Calculated properties

When initially bare amorphous InGaZnO4, after adsorbing 6.9 H per nm² (1.16 nm² cell) is calculated with rev-vdW-DF2//r²SCAN+rVV10 (remark: a rebuilt layer, which a real surface needn't reach; one patch of a glass that a learned potential made), the ΔE_vac vs. the unmodified surface (referenced to the potential deep in the slab) is -0.56 eV.
We ran DFT (r2SCAN) on cleavage along the (110) plane of Ru (ruthenium) in Fm3̄m, No. 225 (cleaved between atomic layers spaced 1.34 Å apart) (remark: not checked against measurements) and found that its Griffith work of fracture after relaxation in a 1×1 in-plane cell (both fracture surfaces together) is 5.99 J/m2, its rigid decohesion energy (sum over both surfaces, no relaxation) is 6.54 J/m2, its maximum traction under rigid separation is 38.5 GPa, its opening displacement at peak traction is 0.55 Å and its unrelaxed cleavage energy per broken bond is 0.69 eV.
When an O atom (bonded to 2 Si at 1.60 Å with an angle of 164°; 5.5 Å from the defect's centre; 3.6 Å into the amorphous SiO2 from the interface) at interstitial H (charge +1; 4.8 Å into the amorphous SiO2 from the interface) in a stack of SiO₂-capped Si₀.₅Ge₀.₅(001) pseudomorphically strained to silicon is calculated with r²SCAN ΔSCF on HSE06 geometries (remark: atoms' shifts narrowly missed their lab check; one small model of the interface; the alloy is an ordered stand-in), the ΔBE(O 1s) vs. the interior mean of defect-free amorphous SiO₂ is 0.52 eV.
When the band of the antisymmetric N-H stretch of NH2 bonded to Hf and N (one mode per cell) at the reacting site after the step O-HfCl3* + N2H4 → O-HfCl2(NHNH2)* + HCl (earlier: HfCl4 binds at O-H and loses Cl as HCl) on α-cristobalite SiO₂(101) surface with 4.9 single silanol groups per nm² (cell covering 1.6 square nanometres) is calculated with DFT-PBEsol (remark: such values missed their lab check in r2SCAN+rVV10; the product may have lower forms), the ω_harm is 3437 1/cm.
When the reaction OH* + PhSH → SPh* + H2O (PhSH = benzenethiol) on amorphous HfO2 with 6.7 OH per nm² (1.19 nm² cell, gas at 10 Pa) is calculated with transition-state theory on r²SCAN+rVV10 (remark: this method missed its lab check on sticking probabilities; an approximate top, which may be no true saddle; one patch of a glass that a learned potential made; the product can fall back, so it assumes a further step that takes 1 s; with estimated vibrations), the log10 of the net turnover frequency in s⁻¹ at 150 °C, neglecting competing reactions is -3.4, the log10 of the net turnover frequency in s⁻¹ at 250 °C, neglecting competing reactions is -5.2, the log10 of the net turnover frequency in s⁻¹ at 350 °C, neglecting competing reactions is -4.2 and the log10 of the net turnover frequency in s⁻¹ at 450 °C, neglecting competing reactions is -3.3.
We ran r²SCAN on r²SCAN+rVV10 geometries on a freestanding Hf₀.₅Zr₀.₅O₂ membrane with (111) faces and 5 cation layers, derived from the polar oIII polymorph (Pca2_1) (polarization along c, alternating Hf and Zr planes, 1 O per 45 Å² cell on each surface replaced by 2 F each) (remark: not checked against measurements; includes the effect of the field from its faces' net charge) and found that its area-normalized excess energy ΔE/2A (average of both faces, relative to the crystal and free HF and H₂O at 0 K) is 0.557 J/m2, its E_form referenced to monoclinic P21/c bulk and free molecular HF and H₂O at 0 K is 212.3 meV per cation and its ΔE_rxn per O exchanged for 2 F (clean-slab reference, HF consumed, H₂O formed, negative if favored) is -2.427 eV.
We ran HSE06 ΔSCF on r²SCAN+rVV10 geometries on a C atom (in C3H9Si; bonded to 3 H and Si; one of 3 alike) of reacted SiMe3F (split into C3H9Si (on Si) and F (on Si)) on bare (100)-oriented silicon surface with asymmetric dimers in a primitive (2×2) pattern (θ = 0.85 nm⁻²) (remark: not checked against measurements; other products may be lower) and found that its core-level C 1s binding-energy shift (relative to C bonded to 3 H and Si in gaseous SiMe3F) is -1.09 eV.
When Mo (molybdenum) in Im3̄m, No. 229 (under uniaxial tension along [110], all other stress components relaxed) is calculated with DFT (r2SCAN) (remark: not checked against measurements; approximate; only a few wavevectors were tested), the ideal strength (true stress, limited by phonon instability) is 39.4 GPa and the tensile engineering strain at first instability is 20.1 %.
When the gas-phase dissociation SiH(NMe2)3 → Si(NMe2)3 + H is calculated with ωB97M-V//ωB97X-D3(BJ) (remark: not checked against measurements), the bond dissociation energy at 0 K is 4.05 eV.
When the reaction NH3(g) → NH2* + H* (dissociative adsorption) at neighbouring atoms of two dimers in one row (bare Ge and bare Ge) on clean Ge(001)-(2×1) surface (cell cross-section 2.56 nm² parallel to the surface) is calculated with r²SCAN+rVV10, the zero-point correction to E_a from the adsorbed state is -0.20 eV, the change in the transition-state energy on including ZPE, versus separated reactants is -0.07 eV, the zero-point energy correction to the adsorption energy before reaction is 0.13 eV and the zero-point energy correction to the reaction energy from the separated reactants to the product is -0.03 eV.
We ran DFT (r2SCAN) on an O atom (bonded to 1 In, 2 Ga and 1 Zn; 3.05 Å from the defect) at interstitial H (charge -1; as H on metal; nearest metals In at 1.9 Å, In at 2.0 Å, Zn at 2.8 Å, In at 2.9 Å and Ga at 3.2 Å) in amorphous In-Ga-Zn-O (In:Ga:Zn = 1:4:1) (remark: such values missed their lab check; a learned potential made the glass; usually not the lowest form at this charge) and found that its nuclear quadrupole coupling constant C_Q of ¹⁷O is 2.39 MHz and its quadrupolar asymmetry parameter η_Q is 0.32.
When substitutional Sc on the Ir site at the 1/2⟨110⟩ 60° dislocation in Ir (iridium) in Fm3̄m, No. 225 (b = 1/2⟨110⟩, ξ ∥ ⟨110⟩, (111) glide plane, defect repeated periodically every 8.1 Å along the line) is calculated with DFT-PBEsol, the distance between Sc and its closest neighboring atom at the core is 2.65 Å, the Löwdin charge on Sc at the dislocation core is 0.22 e, the separation between the most favourable binding site and the centre of the dislocation core is 4.2 Å and the ΔV/V (Voronoi) of its most favorable site in the clean core is 8.2 %.
We ran DFT (r2SCAN) on an O atom (bonded to 3 In at 2.09 to 2.10 Å) in amorphous In-Ga-Zn-O (In:Ga:Zn = 3:1:1) (quenched structure 3, no defects) (remark: such values missed their lab check; a learned potential made the glass) and found that its nuclear quadrupole coupling constant C_Q of ¹⁷O is 5.37 MHz and its quadrupolar asymmetry parameter η_Q is 0.49.
We ran PBEsol on r²SCAN geometries on substitutional Zn on the Ta site in amorphous Ta₂N (arithmetic mean over sites) (remark: not checked against measurements; a learned potential made the glass; only 1 site gave a value; sites were chosen for an easy hop of the host's atom) and found that its E_b(solute–V_Ta), neighbouring pair, positive for attraction is 0.35 eV.
When CH₃NH₂ on the mixed aluminum/scandium-terminated Al₃Sc (111) surface is calculated with rev-vdW-DF2 (remark: this method missed its lab check), the surface binding energy of the adsorbate, E_b (negative if bound) is -1.16 eV and the ΔE_f (vs. CH₄(g), NH₃(g), H₂(g)) is -0.12 eV.
We ran r²SCAN+rVV10 on MoCl5 adsorbed on a full inhibitor layer of 1-hexyne (bound by BuCCH → C6H9* + ½ H2; 5.4 per nm²) on bare W(110) (1.48 nm² cell) (remark: the adsorbed precursor is ionized, so this holds only at about one per cell) and found that its d(Cl_mol···H_inh), shortest is 2.73 Å, its z(Mo, precursor) − z(top heavy atom, undisturbed layer) is 2.0 Å and its Q_Bader(adsorbate) is -0.56 e.
We ran r²SCAN-D4//ωB97X-D3(BJ) on the reaction TaO₂F(g) → TaOF(g) + O(g) (remark: not checked against measurements) and found that its bond dissociation energy at 0 K is 6.94 eV.
We ran r²SCAN+rVV10 on the reaction Al-O + HBr → Al-Br + H-O of one molecule with one Al-O bond in Al₂O₃ glass (local geometry of one bond selected for a low transition state: length 1.77 Å, Al–O–Al angles involving it 91° and 138°, 4 O nearest neighbours at the attacked Al, 3 Al at the leaving O) (remark: this method missed its lab check on reaction energies; a learned potential made the glass; other bonds change too; the search is unsure in glasses with a metal; the molecule falls apart with no barrier; the attacked bond doesn't fully break) and found that its ΔE_rxn (vs. free molecule + empty glass, negative = favourable) is 0.17 eV.
When gaseous GaCl(NMe2)⁺ (singlet, cation of: chloro(dimethylamido)gallium) is calculated with ωB97X-D3(BJ), the Ga Hirshfeld charge is 0.85 e, the Cl Hirshfeld charge is 0.01 e and the Hirshfeld charge on the NMe2 ligand is 0.14 e.
We ran binary-encounter-Bethe (BEB) theory on Hartree-Fock orbitals with an ωB97M-V threshold on gaseous Zr(NMe2)(OH) (name: (dimethylamido)(hydroxo)zirconium) (remark: not checked against measurements; Hartree-Fock's electronic state may differ from DFT's; a ground state's spin is unsure; spin-contaminated) and found that its total electron-impact ionization cross section at 50 eV is 14.1 Å², its total electron-impact ionization cross section at 70 eV is 14.8 Å², its total electron-impact ionization cross section at 100 eV is 14.3 Å², its total electron-impact ionization cross section at 200 eV is 11.3 Å², its total electron-impact ionization cross section at 500 eV is 6.68 Å² and its total electron-impact ionization cross section at 1000 eV is 4.06 Å².